Simulation summary

[r2SCAN+D3(BJ)] PbS2Zn (P3m1): cell length a = 3.862 Å, cell length c = 15.21 Å
[rVV10] BiSb3Se4Te2 (Cm): cell length a = 7.369 Å, unit-cell parameter b = 4.251 Å, cell length c = 19.62 Å